Computed values

gaseous CoFCl(tmeda), name: chlorofluoro(tetramethylethylenediamine)cobalt by G0W0@ωB97X-D3(BJ)//ωB97X-D3(BJ) (remark: not checked against measurements) -> binding energy of occupied level 1 (counted from the highest, with levels of like energy grouped) 8.4 eV, binding energy of occupied level 2 (counted from the highest, with levels of like energy grouped) 9.0 eV, binding energy of occupied level 3 (counted from the highest, with levels of like energy grouped) 9.1 eV, binding energy of occupied level 4 (counted from the highest, with levels of like energy grouped) 9.3 eV, binding energy of occupied level 5 (counted from the highest, with levels of like energy grouped) 9.7 eV, binding energy of occupied level 6 (counted from the highest, with levels of like energy grouped) 9.7 eV
quartz (SiO<sub>2</sub>) in P3<sub>2</sub>21, Tc atom occupying a Si lattice site (TcSi), charge -1, spin 2, about C2 symmetry, nucleus: O with 2 Si at 1.60 to 1.62 Å, 3.54 Å from the atom with the most spin, mean of 2 alike by DD-PBE0 on HSE06 geometries -> isotropic ¹⁷O hyperfine coupling a -0.27 MHz, axial ¹⁷O hyperfine coupling b (A∥ = a + 2b) -0.23 MHz, quadrupole coupling eQVzz/h of ¹⁷O -5.80 MHz, net spin on the atom (in its Voronoi cell) 0.003 electrons